First-principles data

When Co4Ni8Cu (No. 12) is calculated with r2SCAN + spin-orbit coupling, the magnetic anisotropy field is 0.17 T, the magnetic hardness parameter is 0.28 and the bound on the energy product is 129 kJ/m³.
We ran r2SCAN+rVV10 with HSE06 band edges on cubic BN(110) on cubic PbSe(110) (remark: this method missed its lab check) and found that its conduction offset (film less substrate) is 3.22 eV.
We ran r2SCAN+rVV10 with HSE06 band edges on rhombohedral GeSb2Te4(0001) on monoclinic V2O5(001) (remark: this method missed its lab check) and found that its conduction offset (film less substrate) is -0.18 eV.
When MnGeI4 (C2/m) is calculated with r2SCAN + spin-orbit coupling, the orbital moments (spins along [1 0 0.72], Mn) is 0.027 μB.
When In2Sn3S7 (No. 11) is calculated with r2SCAN + spin-orbit coupling (remark: The undoped crystal's own electrons and holes change the coefficient by 10 μV/K or more up to 10¹⁸ per cm³ at 600 K and up to 10¹⁹ at 900 K, and the second set's often at heavier doping and lower temperature too. Those values hang on the gap, and on giving electrons and holes the same relaxation time. r2SCAN usually makes a gap too narrow. HSE06 gives these bands a gap of 1.02 eV), the undoped Seebeck coefficient (best conducting, 300 K) is -187 μV/K, the undoped Seebeck coefficient (best conducting, 900 K) is -14 μV/K, the undoped Seebeck coefficient (second, 300 K) is -228 μV/K, the undoped Seebeck coefficient (second, 600 K) is -47 μV/K and the undoped Seebeck coefficient (second, 900 K) is -26 μV/K.
When K3Na2AuP2 (No. 194) is calculated with r2SCAN+rVV10, the quadrupole coupling size (Au) is 894 MHz and the highest NQR line (Au) is 447 MHz.
When KHgSb (No. 194) is calculated with r2SCAN + spin-orbit coupling (remark: The undoped crystal's own electrons and holes change the coefficient by 10 μV/K or more up to 10¹⁸ per cm³ at 300 K, up to 10²⁰ at 600 K and up to 10²⁰ at 900 K, and the second set's often at heavier doping and lower temperature too. Those values, of which some even have their sign reversed, hang on the gap, and on giving electrons and holes the same relaxation time. r2SCAN usually makes a gap too narrow. HSE06 gives these bands a gap of 0.29 eV), the undoped Seebeck coefficient (c, 600 K) is -1 μV/K and the undoped Seebeck coefficient (c, 900 K) is 33 μV/K.
When Cs2OsBr2F4 (No. 69) is calculated with r2SCAN+rVV10, the quadrupole coupling size (Os) is 591 MHz and the highest NQR line (Os) is 300 MHz.
We ran r2SCAN + spin-orbit coupling on Ag2FeGaO4 (P-3m1) and found that its orbital moments (spins along [−0.16 −0.32 1], Fe) is 0.019 μB and its orbital moments (spins along a, Fe) is 0.015 μB.
When a Ta_{Y} center in amorphous YO (atomic ratio Y:O = 40:60) (mean value for the sites sampled) is calculated with HSE06 (remark: this method missed its lab check; a learned potential made the glass), the vertical level above valence band (charge 0 to +1) is 2.69 eV and the vertical level below conduction band (charge 0 to +1) is 2.50 eV.
When La2AlN3 (No. 15) is calculated with r2SCAN + spin-orbit coupling, the undoped Seebeck coefficient (best conducting, 900 K) is -655 μV/K, the undoped Seebeck coefficient (second, 900 K) is -833 μV/K and the undoped Seebeck coefficient (third, 900 K) is 96 μV/K.
We ran r2SCAN on TiVMn2 (P4/mmm) and found that its Curie temperature is 1950 K, its mean field temperature is 2760 K, its Curie Weiss temperature is -3230 K, its magnon bandwidth is 1230 meV, its spin wave stiffness is 5170 meV Å² and its exchange stiffness is 38 pJ/m.